Calculated properties

HSE06 run on amorphous 32.4La2O3·52.9SiO2·9.6Ta2O5·5.1Al2O3 (remark: a learned potential made the glass) finished: calculated Eg including tail states = 5.52 eV
r2SCAN run on amorphous 65In2O3·35Al2O3 (remark: a learned potential made the glass) finished: static dielectric constant ε0 = 14.2
r2SCAN with HSE06's shift run on amorphous 47.7In2O3·48.5ZnO·3.8Ga2O3 (remark: a learned potential made the glass) finished: n at 633 nm = 2.145
r2SCAN with HSE06's shift run on amorphous 67.5SiO2·10.1Y2O3·8.3Al2O3·14.2TiO2 (remark: a learned potential made the glass) finished: calculated optical band gap (Tauc) = 4.79 eV, n at 633 nm = 1.660
HSE06 run on amorphous As40Se10.2S49.8 (remark: a learned potential made the glass) finished: calculated Eg (without band tails) = 2.61 eV
a learned potential run on amorphous Ga11Ge8Sb13Se68 finished: mass per unit volume = 4.645 g/cm³, total atomic number density = 33.70 atoms/nm³, average number of nearest neighbors per atom = 2.642
r2SCAN with HSE06's shift run on amorphous 28.4Al2O3·50.7HfO2·20.9Ta2O5 (remark: a learned potential made the glass) finished: calculated optical band gap (Tauc) = 4.98 eV, n at 633 nm = 1.971
r2SCAN run on amorphous As23Se77 (remark: a learned potential made the glass) finished: static dielectric constant ε0 = 8.90
r2SCAN run on amorphous Hf50La39Zr11 oxynitride with 13% N (remark: a learned potential made the glass) finished: static dielectric constant ε0 = 22.4
r2SCAN+rVV10 run on amorphous 56.2SnO2·31.2SiO2·4.2In2O3·8.3MgO (remark: a learned potential made the glass) finished: density (d) = 5.055 g/cm³, Young's modulus = 94.3 GPa, cation coordination number (mean) = 5.14, bond length averaged over all bonds = 1.962 Å, formation energy per atom = -2.16 eV atom⁻¹
r2SCAN run on amorphous Ge21As5Se74 (remark: a learned potential made the glass) finished: static dielectric constant ε0 = 8.18
r2SCAN with HSE06's shift run on amorphous Sn6As30Te16Se48 (remark: a learned potential made the glass) finished: n at 1550 nm = 3.173
r2SCAN with HSE06's shift run on amorphous Si88B12 oxynitride with 55% N (remark: a learned potential made the glass) finished: calculated optical band gap (Tauc) = 4.91 eV, n at 633 nm = 1.803
r2SCAN+rVV10 run on amorphous Ge5Te75Se20 (remark: a learned potential made the glass) finished: density (d) = 5.441 g/cm³, Young's modulus = 17.9 GPa, average number of nearest neighbors per atom = 2.26, bond length averaged over all bonds = 2.717 Å, formation energy per atom = 0.0796 eV atom⁻¹
r2SCAN run on amorphous 81TiO2·19HfO2 (remark: a learned potential made the glass) finished: static dielectric constant ε0 = 28.6
r2SCAN run on amorphous Ge22As9Se62S7 (remark: a learned potential made the glass) finished: static dielectric constant ε0 = 7.70
r2SCAN run on amorphous 78HfO2·22BaO (remark: a learned potential made the glass) finished: static dielectric constant ε0 = 17.1
r2SCAN run on amorphous 51.5B2O3·24.2GeO2·24.2SiO2 (remark: a learned potential made the glass) finished: static dielectric constant ε0 = 4.00
r2SCAN with HSE06's shift run on amorphous As43Sb18Se39 (remark: a learned potential made the glass; this method failed a lab check: Tauc gap, between like materials) finished: calculated optical band gap (Tauc) = 1.02 eV
r2SCAN with HSE06's shift run on amorphous As22Ge17S37Se24 (remark: a learned potential made the glass; this method failed a lab check: Tauc gap, between like materials) finished: calculated optical band gap (Tauc) = 1.95 eV
r2SCAN with HSE06's shift run on amorphous B70H30 (at.%, 2.133 g/cc) (remark: a learned potential made the glass; this method failed a lab check: refractive index) finished: n at 633 nm = 2.783
r2SCAN run on amorphous Co61B20P19 (remark: a learned potential made the glass) finished: density (d) = 7.461 g/cm³, average number of nearest neighbors per atom = 10.9, bond length averaged over all bonds = 2.351 Å, formation energy per atom = -0.146 eV atom⁻¹
r2SCAN with HSE06's shift run on amorphous Si52Mg48 oxide (remark: a learned potential made the glass) finished: calculated optical band gap (Tauc) = 5.83 eV, n at 633 nm = 1.584
r2SCAN with HSE06's shift run on amorphous Si91Y9 oxide (remark: a learned potential made the glass) finished: calculated optical band gap (Tauc) = 6.59 eV, n at 633 nm = 1.519